When vanadium-site indium (10-fold site) in SrV3O7 (Pmmn, orthorhombic) (1/12 substitution) is calculated with r²SCAN, the ΔE_sub is 4.31 eV.
When silicon-site indium in Ag2CuSiS4 (I-4, tetragonal) (1/4 substitution) is calculated with BEEF-vdW, the ΔE_sub is 1.32 eV.
When Zn substituting for Al in LiCd2AlSe4 (I-4) (1 in 5) is calculated with WC (remark: doubtful: it includes the strain energy of another functional's geometry), the ΔE_sub is 2.00 eV.
When tin-site antimony in Pd6SnBi2 (Cm, monoclinic) (1/4 substitution) is calculated with HSE06 (remark: doubtful), the ΔE_sub is 0.39 eV.
When scandium-site niobium in ScZrRuIr (F-43m, cubic) (1/8 substitution) is calculated with PBEsol, the ΔE_sub is 1.55 eV.
When vanadium-site tantalum in VMoN2 (P-6m2, hexagonal) (1/9 substitution) is calculated with PET-OMat-S (machine-learned potential), the ΔE_sub is 0.35 eV.
When mercury-site cadmium in ordered Mg0.75Hg0.25Se (Pmn21, orthorhombic) (1/4 substitution) is calculated with rSCAN (remark: doubtful: it includes the strain energy of another functional's geometry), the ΔE_sub is -1.05 eV.
We ran PBEsol on oxygen-site phosphorus (next to 1 Cd and 3 Zn) in ordered Cd0.2Zn0.8O (I-4, tetragonal) (1/15 substitution) and found that its ΔE_sub is 4.33 eV.